Calculations on Al4CO4 (Cmc21) (-1% biaxial strain in the (001) plane) with LAK yield an electron band mass of 0.40 m₀.